Calculated properties

We ran DFT-PBEsol on Ga substituting for Pb (site 2 of 2) in Pb6Se5 [C2/m] (1 in 18) and found that its substitution energy E_sub is 0.40 eV. When a Cd substitutional on Hf (Cd_Hf) in zircon-type HfSiO₄ (1 in 6) is calculated with DFT-PBEsol, the substitution energy E_sub is 12.15 eV. When a Bi substitutional on Mo (Bi_Mo) in MoO₃-II (1 in 8) is calculated with SOGGA11 (remark: doubtful: it includes the strain energy of another functional's geometry), the substitution energy E_sub is 7.62 eV. We ran DFT-PBEsol on a vanadium substitutional on Ti in orthorhombic perovskite TiCaO₃ (1 in 8) and found that its substitution energy E_sub is 2.32 eV. When Se substituting for As in BaMgAsH [P3m1] (1 in 9) is calculated with PET-OMat-S (machine-learned potential), the substitution energy E_sub is -0.62 eV. We ran PET-OMat-S (machine-learned potential) on an Ag substitutional on Pd (Ag_Pd) in half-Heusler BiPdDy (1 in 8) and found that its substitution energy E_sub is 1.50 eV. When a Cd substitutional on As (Cd_As) (site 1 of 3) in ScAs₃S₆ [No. 11] (1 in 12) is calculated with rVV10, the substitution energy E_sub is -0.49 eV. When an As substitutional on Te (As_Te) (next to 1 Hg and 3 Mg) in Hg₃MgSeTe₃ [No. 160] (1 in 12) is calculated with SOGGA, the substitution energy E_sub is 1.31 eV. We ran DFT-r2SCAN on S at a substitutional site (S_Ge) in diamond-cubic Ge [No. 227] (1 in 54) (remark: doubtful) and found that its substitution energy E_sub is 1.39 eV. We ran r2SCAN-L on a Zn substitutional on Mn (Zn_Mn) in AlFe₂Mn [No. 225] (1 in 8) (remark: not the ground state; doubtful: it includes the strain energy of another functional's geometry) and found that its substitution energy E_sub is 0.00 eV. When a Ta substitutional on Mo (Ta_Mo) (site 2 of 2) in Mo₃K₂As₃ [No. 187] (1 in 12) is calculated with DFT-HSE06 (remark: doubtful: the cell isn't fully relaxed), the substitution energy E_sub is -0.28 eV. When a Ba substitutional on Rb (Ba_Rb) in RbICl [No. 2] (1 in 10) is calculated with PET-OMat-S (machine-learned potential), the substitution energy E_sub is -1.95 eV. We ran SevenNet-l3i5 (machine-learned potential) on Al substituting for In in Ba4ZnIn2 [I4/mmm] (1 in 8) and found that its substitution energy E_sub is 0.96 eV. When a Sn substitutional on Sb (Sn_Sb) in Al₂GaP₂Sb [No. 44] (1 in 5) is calculated with r2SCAN+SOC (remark: doubtful: it includes the strain energy of another functional's geometry), the substitution energy E_sub is 1.26 eV. When a Ge substitutional on Ga (Ge_Ga) in Ga₂In₆Sr [No. 123] (1 in 8) is calculated with DFT-HSE06, the substitution energy E_sub is 0.16 eV. When a Cl substitutional on S (Cl_S) (next to 2 Hf and 1 Sn) in SnHfS₄ [No. 12] (1 in 24) is calculated with vdW-DF3-opt2, the substitution energy E_sub is -1.33 eV.